Computed values

With ωB97M-V//r2SCAN+rVV10, we obtain for the reaction In(CH3)3(g) + H* → In(CH3)2* + CH4(g) (exchange with a surface group; the molecule's C atom bonds to the surface group's H atom, and the rest of the molecule stays on the surface) at a surface P atom on H-covered InP(001)-2×2 (one H on each dimer, 1.39 nm² cell) (remark: not checked against measurements) a forward reaction barrier from the adsorbed state of 1.17 eV, a transition-state energy relative to the separated reactants of 0.13 eV and a reverse activation energy from the adsorbed products of 1.96 eV.
With rev-vdW-DF2, we obtain for the surface reaction SiClF₂_ads → SiF₂_ads + Cl_ads on tetragonal MoSi₂(110) terminated by both Mo and Si atoms (remark: this method missed its lab check) an activation barrier relative to the adsorbed reactant of 0.05 eV.
Calculations on a surface F atom (bonded to Hf; 0.5 Å below the adsorbate-free surface's top heavy atom; one of 2 alike) beside reacted SF4 (split into F3S (with no bond to the surface) and F (on Hf)) on fluorinated m-HfO₂(1̄11) slab with 18.3 F atoms per nm² of surface (adsorption density 0.76 nm⁻²) with r2SCAN on r2SCAN+rVV10 geometries (remark: the surface is metastable, as it has a lower form; other products may be lower) yield a Bader charge on F in the ground state of -0.68 e, a Q_Bader of F (final state, incl. core-hole charge) of 0.04 e and a max–min spread in initial-state F 1s chemical shifts among like atoms of 0.08 eV.
Calculations on an In atom (bonded to 5 O; 2.48 Å from the defect) at interstitial H (charge -1; as H on metal; nearest metals Ga at 1.5 Å, In at 2.5 Å, Ga at 2.8 Å, Ga at 2.9 Å and Ga at 3.2 Å) in a-In-Ga-O (cation ratio In:Ga = 1:5) with HSE06 on r2SCAN geometries (remark: such values missed their lab check, which had only other elements; a learned potential made the glass; usually not the lowest form at this charge) yield a C_Q (e²qQ/h) of ¹¹⁵In of 131 MHz.
With rev-vdW-DF2 with spin-orbit coupling, we obtain for 4L GaSe (AbbA/BccB/CbbC/BccB) (atomic planes listed from the bottom, A/B/C for anions and a/b/c for cations) (remark: not checked against measurements) a computed bandgap energy of 1.02 eV.
With DFT-r2SCAN, we obtain for In₂O₃ (cubic, Ia-3) with a substitutional F content of 4.8×10²⁰/cm³ (1.04% of O lattice sites) (periodic charge-neutral doping, pristine r2SCAN lattice constants, SOC not included) (remark: not checked against measurements) a doped-to-undoped band velocity ratio at the Fermi surface, corrected for supercell band folding of 1, a spectral weight retained by the unfolded band at E_F of 99 %, a proportion of the band's wavefunction weight on F sites at E = E_F of 0.2 % and a fraction of the band on the replaced host atom prior to doping, at the Fermi surface of 0.4 %.
With harmonic transition-state theory on optB88-vdW//rev-vdW-DF2, we obtain for the reaction SiH2SiH2* → 2 SiH2* on Si-terminated Mo3Si(110) precovered with 5.9 O per nm² (1.35 nm² cell) (remark: the same calculation in rev-vdW-DF2 missed its lab check on clean surfaces' barriers; the layer rearranges into a higher form than its reference, and a lower one may exist; the saddle has no imaginary mode on a rigid slab) a log10 of the backward rate constant in site⁻¹ s⁻¹ at 300 °C and unit coverages of 8.6.
Calculations on the reaction Ge-H* + SiH3(NiPr2) → Ge-NiPr2* + SiH4 (ligand's swap with surface hydrogen) on H-terminated Ge(100)-(2×1) with one H per dimer atom (1.28 nm² supercell) with r2SCAN+rVV10 yield a ZPE correction to the activation barrier, relative to the adsorbed state of -0.02 eV, a zero-point vibrational contribution to the energy of the activated complex, relative to the separated reactants of -0.01 eV, a ZPE contribution to the adsorption energy of the precursor state before reaction of 0.01 eV and a zero-point correction to ΔE_rxn, from the separated reactants to the separated products of -0.08 eV.
With ωB97M-V/C-PCM//B3LYP-D4 with no outer waters, we obtain for the complexation equilibrium [Sn(H₃SiO₄)(H₂O)₄]⁺ + H₃SiO₄⁻ ⇄ [Sn(H₃SiO₄)₂(H₂O)₂] + 2 H₂O in water (ligand, in any protonation state: silicate) (remark: the same calculation in ωB97M-V/SMD missed its lab check) a lg K for complex formation at 25 °C of 20.1.
Calculations on an ordered monolayer of the phosphonic acid C11H23O3P (R-PO(OH)2 → RPO3H* + H*, R = undec-10-enyl, H* on a surface anion) on bare rutile TiO2(110) (3.49 molecules per nm², 2 per cell) with rev-vdW-DF2 (remark: this kind of calculation missed its lab check; sensitive to the slab's thickness; protons moved, so the layer isn't quite the equation's product) yield a height of the monolayer's topmost atom above that of the uncoated surface, excluding hydrogen atoms of 10.6 Å.
Calculations on Cl migration by the interstitial mechanism in TiAlN2 (I41/amd) (at rest Cl takes a site of N and pushes that atom out, at the highest saddle for diffusion within the (001) plane, Cl next to 2 Al and 4 N and 3 Ti, host N displaced off the lattice sites) with DFT-r2SCAN (remark: rough, from a coarse k-mesh) yield a trace of the relaxation volume tensor of 27.2 Å3.
With DFT-r2SCAN, we obtain for a pair made of Mn replacing Ga and S replacing N in wurtzite gallium mononitride (P6₃mc) (most stable configuration of each charge state) (remark: not checked against measurements) a minimum principal component of the elastic dipole tensor, charge state +1, Fermi level at the valence band maximum (positive for expansion) of 13.6 eV, an elastic dipole P_mid (intermediate eigenvalue, positive for outward expansion of the crystal), charge +1, E_F = VBM of 15.0 eV and a most positive principal value of the elastic dipole tensor for charge state +1, Fermi level pinned at the VBM (positive for an expansive defect) of 21.3 eV.
With r2SCAN on r2SCAN+rVV10 geometries, we obtain for a C atom (in a molecule with no bond to the surface; bonded to 3 C and Ir) of intact adsorbed (1,5-cyclooctadiene)(ethylcyclopentadienyl)iridium on α-cristobalite SiO2(101) with 4.9 single silanols per nm² (coverage 0.61 per nm²) a Bader charge on C in the ground state of -0.01 e, a Q_Bader of C (final state, incl. core-hole charge) of -1.20 e and an adsorbate Bader electron gain in the core-hole state (overstates charge transfer) of 0.06.
With ωB97M-V//r2SCAN+rVV10, we obtain for OH adsorbed on AlN(10-10), with one NH2 on each top Al and one H on each top N (coverage 1.08 per nm², intact) (remark: not checked against measurements) an adsorption energy E_ads (negative = exothermic) of -0.55 eV.
With HISS, we obtain for an In vacancy in the interface region of Al₂O₃ on In-terminated InP(001) (0.2 Å into the InP from interface 1, the upper cation-terminated (001) face of InP against Al2O3, at a site bonded to 3 O + 2 P, Fermi level at the VBM of InP, against tetragonal In) (remark: one site in one model; a charge may be bound only by the small cell; a hybrid's energy for a metal is a doubtful reference; not checked against measurements) an E_f (q = -2) of 6.11 eV.
Calculations on an isolated 0.84 nm thick (001) slab of nickel monosilicide (Pnma) (12 atomic planes, Si termination top and bottom, bulk-truncated d_12(Si–Ni) = 0.59 Å, 300 K, I ∥ [100]) with RPBE on rescaled r2SCAN geometries (remark: not checked against measurements; run without spin, though it may be magnetic) yield a fraction of bulk conductivity at the same constant scattering time of 0.365.
With HSE06-D3(BJ)//r2SCAN+rVV10, we obtain for the etch step H(g) → H (on its neighbour C), with the surface's C-C parted (the first reaction of H• near the C-C back bond of (*C)2(*CH)CH) on H-terminated diamond(100)-(2×1) with one H per dimer atom (1.01 nm² supercell) (remark: this method missed its lab check on barriers; another bond may react more easily; semilocal DFT tends to lower or remove radicals' barriers) an intrinsic barrier from the adsorbed state of 1.59 eV, a transition-state energy relative to the separated reactants of 1.58 eV, an E_b,rev of 0.84 eV and an effective activation energy E_a,eff (largest uphill climb from any state to a later one) of 1.59 eV.
With LAK on r2SCAN geometries, we obtain for a Zn atom (bonded to 4 O; 2.42 Å from the defect) at interstitial H (charge +1; as a hydroxyl; nearest metals Zn at 2.2 Å, Ga at 2.3 Å, Zn at 2.4 Å, Zn at 2.6 Å and Ga at 2.6 Å) in a-Ga-Zn-O (cation ratio Ga:Zn = 1:1) (remark: such values missed their lab check; a learned potential made the glass) an electric quadrupole interaction constant C_Q(⁶⁷Zn) of 17.9 MHz.
With DFT-r2SCAN, we obtain for W(Cu) Σ3 (111)/[11̄0] symmetric tilt grain boundary, bcc W host with Cu at the boundary (solute coverage of one atom per 0.70 nm²) (remark: not checked against measurements) a ΔE_seg,FS from substitutional bulk W, minimum-energy site on either fracture surface, negative if bound of -1.99 eV.
Calculations on the reaction Si-O + NH3 → Si-NH2 + H-O of one molecule with one Si-O bond in non-crystalline Hf₂Si₂O₅N₂ (at one 1.65 Å bond picked as typical, with the attacked Si bonded to 2 O and 2 N, and the leaving O to 1 Si and 2 Hf at angles of 85° and 133° to the bond, in the product) with r2SCAN+rVV10 (remark: a learned potential made the glass; other bonds change too) yield a QTAIM charge of the attacked Si center of 3.13 e, a Bader charge on the leaving O atom of -1.30 e, a net Bader charge on the reacting molecule's N of -1.67 e and a Bader effective charge of the H atom that undergoes transfer of 0.65 e.
Calculations on Be replacing Ga in beta-gallium sesquioxide (+1 charge state, tetrahedrally coordinated Ga site, defect density 1×10^20 cm^-3, without phonon-carrier scattering, cell with b < c < a) with r2SCAN + T-matrix and Boltzmann transport (remark: this method missed its lab check on dopants that give free carriers; the defect's scattering is probably a little low) yield a lattice thermal conductivity κ_lat in the [100] direction at 300 K of 10.9 W/(m K), a phonon thermal conductivity in the b direction at 300 K of 17.0 W/(m K) and a lattice thermal conductivity κ_L along c* at 300 K of 14.2 W/(m K).
With LAK on r2SCAN geometries, we obtain for a Zn atom (bonded to 5 O; to 4 O without the defect; 2.47 Å from the defect) at interstitial H (charge -1; as a hydroxyl; nearest metals Zn at 2.2 Å, Zn at 2.3 Å, Zn at 2.4 Å, Zn at 2.4 Å and Zn at 2.5 Å) in amorphous In-Zn oxide (In:Zn = 1:5) (remark: such values missed their lab check; a learned potential made the glass; metals trap two of the electrons, and in HSE06 such forms are almost never as stable as charge +1; includes a lasting rearrangement of the glass) an electric quadrupole interaction constant C_Q(⁶⁷Zn) of 18.4 MHz.
Calculations on Ge replacing Ir in iridium monosilicide (Pnma) with DFT-r2SCAN yield a QTAIM atomic charge q(Ge) of 0.32 e, a Ge site moment, m(Ge) of 0 μ_B, a trace of the relaxation volume tensor of 5.8 Å3, a shortest Ge-Si interatomic distance of 2.51 Å and a shortest Ge-Ir interatomic distance of 2.60 Å.
Calculations on SiH3CH3 adsorbed on Si-terminated PtSi(011) (axes b < a < c) precovered with 4.4 PF3 per nm² (1.58 nm² cell) with r2SCAN+rVV10//rev-vdW-DF2 (remark: the same calculation in rev-vdW-DF2 missed its lab check on clean surfaces; the layer rearranges into a lower form than its reference; the search may have missed a lower arrangement of the layer) yield an E_ads (negative if bound) of -0.33 eV and an E_ads − E_ads(clean surface), positive if weaker of 0.00 eV.